Simulation summary

According to r²SCAN, La2AuGa [Amm2] has an enthalpy of formation of -0.74 eV atom⁻¹. At the r2SCAN+rVV10 level, CsPbScCl$_6$ (cesium lead scandium chloride) [P312, trigonal] shows an electron occupation of the 3p subshell per chlorine atom of 5.5 and an occupied Cl 3p band centre relative to the VBM of -1.69 eV. According to r²SCAN, PdAgIO$_6$ [P$\bar{3}$1c, trigonal] has an energy separation ΔE to the next valence band of 0.00 eV. At the r²SCAN level, CuFeIrS4 [Imma] shows an unsigned on-site spin magnetic moment (Fe, w/ SOC) of 1.98 Bohr magnetons. At the r²SCAN level, La3Ag4Si4 [Immm] shows an elastic constant C$_{44}$ of 58.8 GPa, an elastic constant C$_{55}$ of 41.2 GPa and an elastic constant C$_{66}$ of 47.6 GPa. At the r²SCAN level, Sc$_4$Mo$_2$Ga$_3$C$_3$ (scandium molybdenum gallium carbide) [C2/c, monoclinic] shows a V$_{zz}$(Mo) of 5.60 ×10²¹ V/m², a η of the EFG at Mo of 0.72, a modulus of the molybdenum nuclear quadrupole coupling e²Qq/h of 2.98 MHz and a frequency of the uppermost Mo NQR line of 0.825 MHz. At the r2SCAN+rVV10 shifted to the HSE06 gap level, Zn$_5$In$_2$Te$_8$ (zinc indium telluride) [I$\bar{4}$m2, tetragonal] shows a zero-frequency electronic refractive index of 2.86, an electronic contribution to the dielectric constant of 8.20, a refractive index at a wavelength of 589 nm of 3.23, a birefringence Δn at long wavelengths of 0.033, a birefringence Δn at 589 nm of 0.067 and an energy at which direct absorption first reaches 1 per micrometre of 1.60 eV. At the r²SCAN level, CaCu2AlSi [Imm2] shows a shear modulus of 44.3 GPa, an elastic modulus of 114 GPa, a Poisson's ratio of 0.28, a ρ$_{calc}$ of 4.36 g/cm3, a bulk modulus B of 87.1 GPa and a universal elastic anisotropy (A$_U$) of 0.31. According to r²SCAN, Sr2PdIn3 [Cm] has a real part of the dielectric constant at a wavelength of 633 nm of -4.1 and an Im(ε) at 633 nm of 22. At the r2SCAN+rVV10 level, C$_{14}$H$_{28}$N$_{12}$O$_{10}$ [P$\bar{1}$, triclinic] shows a NN H–O separation of 0.97 Å, a NN H–N separation of 1.01 Å, a NN C–H separation of 1.09 Å, a NN C–O separation of 1.23 Å and a NN C–N separation of 1.32 Å. According to r²SCAN, CuMg$_2$AlSe$_4$ (copper magnesium aluminum selenide) [I$\bar{4}$2m, tetragonal] has a bulk modulus of 58 GPa. According to r2SCAN+U, Ni$_3$Li$_2$AsO$_8$ [R$\bar{3}$, rhombohedral] has a m$_e$* (DOS) of 9.1 m0, an effective density of states for electrons at room temperature of 6.9e+20 cm⁻³, an energy of the next same-spin conduction band above the lowest conduction band of 0.01 eV, a separation between the spin-up and spin-down conduction band minima of 1.38 eV, a hole mass of 2.1 m0 and a valence-band density-of-states effective mass of 2.5 m0.